DFT results

reaction Mo((CH3)3CN)2(N(CH3)2)2* → Mo((CH3)3CN)2(CH3NCH2)(N(CH3)2)* + H* on Mo(110) precovered with 4.6 O per nm², 1.75 nm² cell by rev-vdW-DF2 (remark: this method missed its lab check on clean surfaces' barriers) → forward barrier Ea,fwd, referenced to the adsorbed reactant 0.44 eV, saddle-point energy with respect to the gaseous reactant -3.65 eV, transition-state destabilisation relative to the clean surface, both energies referenced to the gas (positive = less stable) 0.61 eV
the reaction cyclo[C(CH2CH3)(O)CCCCH]* → CH3CH2C(C)(O)CHCC* on Ru(10-15) by RPBE//rev-vdW-DF2 (remark: the barrier may be too low, as DFT didn't follow the whole path) → forward barrier Ea,fwd, referenced to the adsorbed reactant 0.28 eV
dissociation of adsorbed SiF₂CH₃ into adsorbed SiFCH₃ and an adsorbed F atom on Si-terminated PtSi(011) (axes b < a < c) by optB88-vdW//rev-vdW-DF2 (remark: the same calculation in rev-vdW-DF2 missed its lab check) → forward barrier Ea,fwd, referenced to the adsorbed reactant 0.63 eV
CH* → C* + H* on Cu(111) by r²SCAN+rVV10//rev-vdW-DF2 (remark: the same calculation in rev-vdW-DF2 missed its lab check) → forward barrier Ea,fwd, referenced to the adsorbed reactant 1.82 eV
CH₃N(CH₂)NH₂(a) → CH₂N(CH₂)NH₂(a) + H(a) on the Ir(111) facet by optB88-vdW//rev-vdW-DF2 (remark: the same calculation in rev-vdW-DF2 missed its lab check) → forward barrier Ea,fwd, referenced to the adsorbed reactant 0.80 eV
CH₃CH(a) → CH₃C(a) + H(a) on the Rh(111) facet by rev-vdW-DF2 (remark: this method missed its lab check) → forward barrier Ea,fwd, referenced to the adsorbed reactant 0.02 eV
the reaction TiCl* → Ti* + Cl* on Si-terminated C54-TiSi2(111) precovered with 8.8 Si per nm², 1.36 nm² cell by r²SCAN+rVV10//rev-vdW-DF2 (remark: the same calculation in rev-vdW-DF2 missed its lab check on clean surfaces' barriers) → forward barrier Ea,fwd, referenced to the adsorbed reactant 1.07 eV, reverse barrier referenced to the products adsorbed separately 0.27 eV, transition-state destabilisation relative to the clean surface, both energies referenced to the gas (positive = less stable) -0.38 eV
decomposition of adsorbed COOH to adsorbed CO and adsorbed OH on the Ni(111) surface by RPBE//rev-vdW-DF2 → forward barrier Ea,fwd, referenced to the adsorbed reactant 0.42 eV
reaction Ru(tmm)(CO)3* → Ru(CH2C(CH)CH2)(CO)3* + H* on Ru/Si-terminated CsCl-type RuSi(110) precovered with 2.4 tmm per nm², 1.7 nm² cell, tmm: trimethylenemethane by RPBE//rev-vdW-DF2 (remark: the reactant is unbound in this method, so this means little) → forward barrier Ea,fwd, referenced to the adsorbed reactant 2.29 eV
the reaction HCHO* → CH2* + O* on Ni-terminated δ-Ni2Si(100) (axes b < a < c) by optB88-vdW//rev-vdW-DF2 (remark: the same calculation in rev-vdW-DF2 missed its lab check) → forward barrier Ea,fwd, referenced to the adsorbed reactant 0.65 eV, saddle-point energy with respect to the gaseous reactant -0.44 eV
Ta(NH)F₂* → TaF₂* + NH* on the N-terminated ε-TaN(101̄1) surface by RPBE//rev-vdW-DF2 (remark: the saddle has no imaginary mode on a rigid slab) → forward barrier Ea,fwd, referenced to the adsorbed reactant 0.76 eV
reaction Al(CH₃)₃* → Al(CH₃)₂* + CH₃* on Al-terminated γ-TiAl(110) by r²SCAN+rVV10//rev-vdW-DF2 (remark: the same calculation in rev-vdW-DF2 missed its lab check; the slab's lower magnetic state isn't used; the top lies below the separated reactants or products) → forward barrier Ea,fwd, referenced to the adsorbed reactant 0.03 eV, saddle-point energy with respect to the gaseous reactant -1.17 eV